Simulation summary

Cu2La3Si4 (C2/m)
functional: DFT (r2SCAN)
imaginary part of the interband dielectric function at 0.5 eV: 29
imaginary part of the interband dielectric function at 0.75 eV: 21
imaginary part of the interband dielectric function at 1 eV: 21
imaginary part of the interband dielectric function at 1.25 eV: 19
imaginary part of the interband dielectric function at 1.5 eV: 20
imaginary part of the interband dielectric function at 2 eV: 15

AlAg6 (C2/m)
functional: DFT (r2SCAN)
imaginary part of the interband dielectric function at 3 eV: 4.9
imaginary part of the interband dielectric function at 5 eV: 3.7

Rh2YGe2 (I4/mmm)
functional: DFT (r2SCAN)
imaginary part of the interband dielectric function at 3 eV: 9.4
imaginary part of the interband dielectric function at 5 eV: 8.7

Rh2LaSi2 (P4/nmm)
functional: DFT (r2SCAN)
imaginary part of the interband dielectric function at 0.5 eV: 52
imaginary part of the interband dielectric function at 0.75 eV: 55
imaginary part of the interband dielectric function at 1 eV: 45
imaginary part of the interband dielectric function at 1.25 eV: 27
imaginary part of the interband dielectric function at 1.5 eV: 15
imaginary part of the interband dielectric function at 2 eV: 13

CuZn2MnS4 (I-42m)
functional: DFT (r2SCAN)
imaginary part of the interband dielectric function at 3 eV: 2.4
imaginary part of the interband dielectric function at 5 eV: 4.8

InAu6Ti2 (C2/m)
functional: DFT (r2SCAN)
imaginary part of the interband dielectric function at 3 eV: 16
imaginary part of the interband dielectric function at 5 eV: 9.9

half-Heusler PbAuDy
functional: DFT (r2SCAN)
imaginary part of the interband dielectric function at 3 eV: 14
imaginary part of the interband dielectric function at 5 eV: 7.9

Au2P2S6 (C2/m)
functional: r2SCAN+rVV10
imaginary part of the interband dielectric function at 3 eV: 3.3
imaginary part of the interband dielectric function at 5 eV: 7.6

Ga2IrRu (P4/mmm)
functional: DFT (r2SCAN)
imaginary part of the interband dielectric function at 3 eV: 13
imaginary part of the interband dielectric function at 5 eV: 6.6

Ag3Mg2Y (P4/mmm)
functional: DFT (r2SCAN)
imaginary part of the interband dielectric function at 0.5 eV: 100
imaginary part of the interband dielectric function at 0.75 eV: 43
imaginary part of the interband dielectric function at 1 eV: 21
imaginary part of the interband dielectric function at 1.25 eV: 12
imaginary part of the interband dielectric function at 1.5 eV: 10
imaginary part of the interband dielectric function at 2 eV: 9.5

La5ZnTe4 (I4/m)
functional: r2SCAN+rVV10
imaginary part of the interband dielectric function at 0.5 eV: 41
imaginary part of the interband dielectric function at 0.75 eV: 40
imaginary part of the interband dielectric function at 1 eV: 26
imaginary part of the interband dielectric function at 1.25 eV: 14
imaginary part of the interband dielectric function at 1.5 eV: 9.7
imaginary part of the interband dielectric function at 2 eV: 4.9

MoTa2Te6 (C2/m)
functional: r2SCAN+rVV10
imaginary part of the interband dielectric function at 0.5 eV: 32
imaginary part of the interband dielectric function at 0.75 eV: 15
imaginary part of the interband dielectric function at 1 eV: 9.5
imaginary part of the interband dielectric function at 1.25 eV: 6.9
imaginary part of the interband dielectric function at 1.5 eV: 5.4
imaginary part of the interband dielectric function at 2 eV: 9.5